DFT results

[r2SCAN+rVV10] Sb₅U₃Zr (space group P6₃/mcm, no. 193): enthalpy of formation = -0.73 eV per atom
[HSE] gallium monoselenide (space group R3m, no. 160): enthalpy of formation = -0.70 eV per atom [measured: GaSe (phase not stated): formation enthalpy = -35 kcal/mol (298 K, combustion calorimetry)]
[r²SCAN] AlGeLiPt (space group F4̄3m, no. 216): enthalpy of formation = -0.56 eV per atom
[r2SCAN+rVV10] thallium bismuth disulfide (space group I4₁/amd, no. 141): enthalpy of formation = -0.38 eV per atom
[r2SCAN+rVV10] PPtSc (space group Pnma, no. 62): enthalpy of formation = -1.36 eV per atom
[r2SCAN+rVV10] Nb₃O₉Sr₄ (space group Immm, no. 71): enthalpy of formation = -2.95 eV per atom
[r²SCAN] Be₂CoCu (space group P4/mmm, no. 123): enthalpy of formation = -0.18 eV per atom
[r²SCAN] BaI2·2H2O (space group C2/c): enthalpy of formation = -1.43 eV per atom [measured: formation enthalpy = -1218 kJ/mol for BaI2(H2O)2, or -1.403 eV/atom (monoclinic, 298 K)]
[r2SCAN+rVV10] Tl2SeO3 (space group C2): enthalpy of formation = -0.92 eV per atom
[r²SCAN] PbBrCl (space group P4/nmm): enthalpy of formation = -1.20 eV per atom
[r²SCAN] GaMg (space group P4/mmm, no. 123): enthalpy of formation = -0.13 eV per atom [measured: GaMg (I41/a): formation enthalpy = -26 kJ/mol, or -0.13474 eV/atom (referred to solid Mg and solid Ga)]
[r²SCAN] BaMgO₆Ta₂ (space group Fm3̄m, no. 225): enthalpy of formation = -2.76 eV per atom
[r²SCAN] BrN₂SmTh (space group P2/m, no. 10): enthalpy of formation = -2.04 eV per atom
[r2SCAN+rVV10] PbIn2S4 (space group Fd-3m): enthalpy of formation = -0.66 eV per atom
[HSE] Ge₂K₂O₃ (space group R3̄m, no. 166): enthalpy of formation = -1.46 eV per atom
[r2SCAN+rVV10] BrCl₃INb (space group P2₁, no. 4): enthalpy of formation = -1.20 eV per atom